First-principles data

PBEsol with a finer k-mesh on r2SCAN+rVV10 geometries predicts that a ferroelectric o-phase (Pca21) ZrO2 (001) layer between two grounded Ti-terminated TiN (111) contacts (8 cation planes thick, rock-salt TiN strained to fit the film, abrupt single-domain model, polarization counted from cubic fluorite, with 1/2 O added for each outermost cation at its top interface, polarized away from the top interface) (remark: not checked against measurements; includes any change in the interface's reconstruction) has a formation energy of the O-rich interface from the stoichiometric one, referenced to O2 at 0 K without correction of -5.34 eV per O added.